First-principles data

Crystal	Space group	Case	Theory	Result
(001)-oriented PtCu4 surface	Immm	film thickness 13.2 Å	DFT (LDA)	theoretical energy band gap 0.00 eV
InF3	R-3c	(11-20) surface, 5.4 Å film	MACE-MPA-0 (machine-learned potential)	surface energy per unit area 0.68 J/m^2